{"compound": "indium gallium oxide (amorphous, 2 In per 1 Ga)", "system": "Ga atom (bonded to 5 O; 3.89 Å from the defect) at an O vacancy holding one H (charge -1; as H on metal; the missing O was bonded to 4 In; nearest metals In at 2.1 Å, In at 2.2 Å, In at 2.3 Å, In at 2.4 Å and Ga at 2.7 Å)", "method": "DFT (r2SCAN)", "remark": "such values missed their lab check; a learned potential made the glass; it may ionize in a larger cell; metals trap two of the electrons, and in HSE06 such forms are almost never as stable as charge +1", "quadrupole coupling C_Q of ⁷¹Ga [MHz]": -10.7, "field-gradient asymmetry η": 0.46}
{"compound": "amorphous In-Ga oxide (In:Ga = 1:5)", "system": "Ga atom (bonded to 5 O; 3.34 Å from the defect) at an O vacancy holding two H (charge +2; as one H on metal and a hydroxyl; the missing O was bonded to 3 Ga; nearest metals Ga at 1.8 Å, Ga at 2.1 Å, Ga at 2.1 Å, Ga at 3.1 Å and Ga at 3.6 Å)", "method": "DFT (r2SCAN)", "remark": "such values missed their lab check; a learned potential made the glass", "quadrupole coupling C_Q of ⁷¹Ga [MHz]": 24.3, "field-gradient asymmetry η": 0.17}
{"compound": "amorphous In-Ga-Zn oxide (In:Ga:Zn = 1:1:2)", "system": "Ga atom (bonded to 4 O; 2.30 Å from the defect) at an O vacancy with one H 3.7 Å away (charge -1; as H on metal; the missing O was bonded to 2 Ga and 1 Zn; the metals nearest to the vacant site are Zn at 1.4 Å, In at 1.9 Å, Zn at 2.3 Å, Ga at 3.0 Å and Zn at 3.3 Å)", "method": "LAK on r2SCAN geometries", "remark": "such values missed their lab check; a learned potential made the glass; metals trap two of the electrons, and in HSE06 such forms are almost never as stable as charge +1", "quadrupole coupling C_Q of ⁷¹Ga [MHz]": 22.0}
{"compound": "gallium zinc oxide (amorphous, 1 Ga per 2 Zn)", "system": "Ga atom (bonded to 4 O at 1.81 to 1.88 Å) (the lower in coupling of 2 such), undefected host, quenched structure no. 6", "method": "LAK on r2SCAN geometries", "remark": "such values missed their lab check; a learned potential made the glass; the sign means little, as η is near 1", "quadrupole coupling C_Q of ⁷¹Ga [MHz]": 12.6}
{"compound": "amorphous In-Ga-Zn oxide (In:Ga:Zn = 2:1:2)", "system": "Ga atom (bonded to 4 O; 3.55 Å from the defect) (the lower in coupling of 2 such) at an O vacancy with one H 2.2 Å away (charge -1; as H on metal; the missing O was bonded to 2 In and 1 Zn; the metals nearest to the vacant site are Zn at 1.7 Å, In at 2.0 Å, In at 2.4 Å, Zn at 2.9 Å and Ga at 3.5 Å)", "method": "DFT (r2SCAN)", "remark": "such values missed their lab check; a learned potential made the glass; metals trap two of the electrons, and in HSE06 such forms are almost never as stable as charge +1", "quadrupole coupling C_Q of ⁷¹Ga [MHz]": -19.8, "field-gradient asymmetry η": 0.32}
{"compound": "amorphous Ga-Zn oxide (Ga:Zn = 5:1)", "system": "Ga atom (bonded to 4 O at 1.82 to 1.86 Å), defect-free, quenched sample 8", "method": "r2SCAN with semicore states", "remark": "such values missed their lab check; a learned potential made the glass; the sign means little, as η is near 1", "quadrupole coupling C_Q of ⁷¹Ga [MHz]": -17.1}
{"compound": "gallium zinc oxide (amorphous, 1 Ga per 5 Zn)", "system": "Ga atom (bonded to 4 O; 3.41 Å from the defect) at interstitial H (charge -1; as H on metal; nearest metals Zn at 1.7 Å, Zn at 1.8 Å, Zn at 2.9 Å, Zn at 3.0 Å and Ga at 3.1 Å)", "method": "HSE06 on r2SCAN geometries", "remark": "such values missed their lab check; a learned potential made the glass; usually not the lowest form at this charge", "quadrupole coupling C_Q of ⁷¹Ga [MHz]": 17.1}
{"compound": "amorphous Ga2O3", "system": "Ga atom (neighbours O at 1.83, 1.87 and 1.87 Å; H at 1.69 Å; nearest metal Ga at 2.99 Å; 1.69 Å from the defect) at an O vacancy holding one H (charge +1; as H on metal; the missing O was bonded to 3 Ga; nearest metals Ga at 1.7 Å, Ga at 1.9 Å, Ga at 2.8 Å, Ga at 2.9 Å and Ga at 3.2 Å)", "method": "HSE06 on r2SCAN geometries", "remark": "such values missed their lab check; a learned potential made the glass; the sign means little, as η is near 1", "quadrupole coupling C_Q of ⁷¹Ga [MHz]": -11.0, "field-gradient asymmetry η": 0.97}
{"compound": "indium gallium oxide (amorphous, 1 In per 1 Ga)", "system": "Ga atom (neighbours O at 1.81, 1.89 and 1.91 Å; H at 1.61 Å; nearest metal In at 2.97 Å; 1.61 Å from the defect) at an O vacancy holding one H (charge -1; as H on metal; the missing O was bonded to 3 In and 1 Ga; nearest metals Ga at 1.9 Å, In at 2.4 Å, In at 2.6 Å, In at 2.7 Å and In at 3.1 Å)", "method": "LAK on r2SCAN geometries", "remark": "such values missed their lab check; a learned potential made the glass; it may ionize in a larger cell; metals trap two of the electrons, and in HSE06 such forms are almost never as stable as charge +1; includes a lasting rearrangement of the glass", "quadrupole coupling C_Q of ⁷¹Ga [MHz]": 31.0, "field-gradient asymmetry η": 0.73}
{"compound": "indium gallium oxide (amorphous, 3 In per 1 Ga)", "system": "Ga atom (bonded to 4 O at 1.83 to 1.93 Å), undefected host, quenched structure no. 6", "method": "LAK on r2SCAN geometries", "remark": "such values missed their lab check; a learned potential made the glass", "quadrupole coupling C_Q of ⁷¹Ga [MHz]": -11.8}
{"compound": "amorphous Ga-Zn oxide (Ga:Zn = 1:1)", "system": "Ga atom (bonded to 4 O; 3.20 Å from the defect) at an O vacancy (charge +2; the missing O was bonded to 2 Ga and 1 Zn; nearest metals Zn at 1.8 Å, Ga at 2.0 Å, Ga at 2.4 Å, Ga at 3.0 Å and Zn at 3.2 Å)", "method": "DFT (r2SCAN)", "remark": "such values missed their lab check; a learned potential made the glass", "quadrupole coupling C_Q of ⁷¹Ga [MHz]": 22.4, "field-gradient asymmetry η": 0.51}
{"compound": "indium gallium oxide (amorphous, 1 In per 2 Ga)", "system": "Ga atom (bonded to 4 O; 3.84 Å from the defect) at an O vacancy holding one H (charge -1; as H on metal; the missing O was bonded to 3 Ga; nearest metals Ga at 1.6 Å, In at 2.2 Å, Ga at 2.3 Å, Ga at 2.9 Å and Ga at 3.4 Å)", "method": "LAK on r2SCAN geometries", "remark": "such values missed their lab check; a learned potential made the glass; metals trap two of the electrons, and in HSE06 such forms are almost never as stable as charge +1", "quadrupole coupling C_Q of ⁷¹Ga [MHz]": 17.6}